1. MgO, vanadium on the Mg site, μ_tot(q = +1) = 2 μB, μ_tot(q = 0) = 3 μB: r2SCAN (remark: the carrier changes its orbital on the way; from an extrapolated curve; such barriers missed their lab check, and real ones can be far lower) classical barrier for electron capture at charge state +1 (configuration-coordinate diagram) 0.39 eV, classical barrier for hole capture at charge state 0 (configuration-coordinate diagram) 0.60 eV
2. InGaZnO4 (R3m) with Sn on 25% of the Zn sites (3.1×10²¹ cm⁻³), crystal with Ga and Zn in separate layers, periodic array of neutral dopants, at the undoped r2SCAN lattice, site symmetry m, no spin-orbit coupling: LAK on r2SCAN geometries (remark: not checked against measurements; the host is distorted throughout the cell; another form is close in energy, and other methods may prefer it) dopant-induced VB edge shift (host-core reference) -0.329 eV, Bloch character retained by the valence band edge 54 %, percentage contribution of tin to the valence band maximum (VBM) 0.7 %
3. hydroxylated m-HfO2(001), 7.6 bridging OH groups per nm², ordered monolayer of the silanetriol C10H7F17O3Si (O-H* + R-Si(OH)3 → O-Si(OH)2R* + H2O, R = 1H,1H,2H,2H-perfluorodecyl), molecules packed at 2.53 per nm², 2 to a cell: rev-vdW-DF2 (remark: this kind of calculation missed its lab check; the silanes aren't cross-linked) film thickness from the topmost atom of the uncoated substrate to the topmost atom of the monolayer, ignoring hydrogen 11.7 Å
4. lateral Hf diffusion within the coincidence-lattice interface of Rh(111) on Ti-terminated TiN(111), 16:13 coincidence cell, rotation angle 13.9°, TiN strained by -0.4% and -0.4%: r2SCAN (remark: this method missed its lab check; an idealized interface; metastable, as the host can rebuild around the defect) energy barrier for migration along [-101] of the pair formed by Hf on a Rh site and a Rh vacancy 1.92 eV, energy barrier for migration along [1-21] of the pair formed by Hf on a Rh site and a Rh vacancy 1.92 eV
5. (110) surface of diamond covered with hydrogen except at the reaction site, reaction Br* + H* → HBr(g) (recombinative desorption) at two bonded surface atoms (C-Br and C-H), surface cell area 1.07 nm²: RPBE//r2SCAN+rVV10 (remark: r2SCAN+rVV10 missed its lab check on barriers; a higher saddle may lie on the way; a lower path may exist; the products lie above the transition state; the saddle covers only part of the step; the saddle may be that of another motion; the surface rearranged as it relaxed) reaction barrier 1.57 eV, overall energy barrier including desorption (largest rise from any state to a later one) 1.75 eV
6. amorphous Ga-Zn oxide (Ga:Zn = 1:1), O atom (bonded to 1 Ga and 2 Zn; 3.66 Å from the defect) at an O vacancy holding one H (charge +1; as H on metal; the missing O was bonded to 1 Ga and 3 Zn; nearest metals Zn at 1.7 Å, Zn at 2.0 Å, Ga at 2.1 Å, Zn at 2.9 Å and Ga at 3.4 Å): r2SCAN (remark: such values missed their lab check; a learned potential made the glass) ¹⁷O C_Q 5.31 MHz, quadrupolar asymmetry parameter η_Q 0.19
7. Al on Ga's site with added F near the interface of amorphous HfO2 on amorphous InGaZnO4, 1.0 Å into the amorphous InGaZnO4 from interface 1: HSE06 (remark: one site in one model; the passivant doesn't stay bonded at the defect; this method missed its lab check) Fermi contact coupling of 17O at the atom carrying the most spin, charge state 0 -58.9 MHz
8. amorphous In-Ga-Zn-O (In:Ga:Zn = 2:3:1), Ga atom (bonded to 5 O; 3.79 Å from the defect) at an O vacancy holding two H (charge +2; as one H on metal and a hydroxyl; the missing O was bonded to 1 In and 2 Ga; nearest metals Ga at 1.8 Å, In at 2.2 Å, Ga at 2.5 Å, Ga at 3.4 Å and Ga at 3.8 Å): LAK on r2SCAN geometries (remark: such values missed their lab check; a learned potential made the glass) ⁷¹Ga quadrupole coupling constant (C_Q) 17.6 MHz
9. gas-phase dissociative electron attachment e⁻ + Sc(NH2)(OEt)2 → Sc(NH2)(OEt)⁻ + OEt: CCSD(T)//ωB97X-D3(BJ) (remark: not checked against measurements; a structure keeps a stray imaginary mode) thermodynamic threshold energy at 0 K 4.34 eV
10. amorphous In-Ga-Zn-O (In:Ga:Zn = 3:1:1), In atom (bonded to 5 O; 3.90 Å from the defect) at an O vacancy holding two H (charge 0; as two H on metals; the missing O was bonded to 2 In and 1 Ga; nearest metals In at 1.8 Å, Ga at 2.0 Å, In at 2.9 Å, Zn at 3.1 Å and In at 3.3 Å): HSE06 on r2SCAN geometries (remark: such values missed their lab check, which had only other elements; a learned potential made the glass; includes a lasting rearrangement of the glass) ¹¹⁵In nuclear quadrupole coupling constant (C_Q) -273 MHz
11. polar orthorhombic (Pca21) Hf0.5Zr0.5O2 with Mg on 3.12% of the cation sites and W on 3.12% of the cation sites, stress-free, one quasi-random Hf15Zr15MgWO64 cell, uniform polarization reversal with the polar and spacer layers swapping roles: r2SCAN+rVV10 (remark: not checked against measurements) end-point energy difference of the switching path (final minus initial) at fixed dopant arrangement -0.9 meV per formula unit, spontaneous polarisation along c, taken as half the switched charge 52.9 μC/cm2
12. hexagonal BN, defect pair of O on the N site and a B vacancy, at the measured lattice, charge -1, C2v symmetry, atom: the defect's O, with 2 B as neighbours: PBEsol ω_E (stiffest axis, all other atoms clamped) 977 cm⁻¹
13. surface reaction N2O* → N2* + O* over Ir(111) in the presence of 3.1 adsorbed acac groups per nm², 1.61 nm² cell, acac: acetylacetonate: optB88-vdW//rev-vdW-DF2 (remark: not checked against measurements; an adsorbed state may be short-lived; the layer rearranges into a lower form than its reference; the layer has a lower arrangement that the search missed; the search may have missed a lower arrangement of the layer) surface reaction energy ΔE, each adsorbate in its own cell -1.64 eV
14. SiO2 on (001)-oriented Si, Si dangling bond (backed by three Si, a centre of the Pb family) near the interface, 0.9 Å into the Si from interface 1, total charge 0, reaction: Si-H + H2O → Si-OH + H2: HSE06 (remark: one path at one site in one model; not checked against measurements) energy of the activated complex (ref. charge-neutral passivated site alone and free H2O) 1.73 eV, E_FS relative to isolated neutral passivated site + H2O(g) -0.22 eV
15. Ge(100)-(2×1) with 0.5 ML SH and 0.5 ML H (one of each on every dimer, SH all on one side of the row), band of the S-H stretch of weakly hydrogen-bonded SH bonded to Ge (mixed with the S-H stretch of SH bonded to Ge; one mode per cell) at the reacting site before the step S-H* + Hf(NMe2)4 → S-Hf(NMe2)3* + HNMe2, 1.3 nm² supercell: PBEsol harmonic frequency 2527 cm⁻¹
16. HfO2 (polar orthorhombic, No. 29) doped with Y and V on 3.12% and 3.12% of the cation sites respectively, zero external stress, one Hf30YVO64 SQS supercell, one domain, index 1 for the long axis and 3 for the polar axis, pointing along P relative to fluorite: r2SCAN (remark: not checked against measurements) elastic stiffness constant C11 309 GPa, elastic stiffness constant C22 392 GPa, elastic stiffness constant C33 389 GPa, elastic stiffness constant C23 125 GPa, elastic stiffness constant C13 88 GPa, elastic stiffness constant C12 117 GPa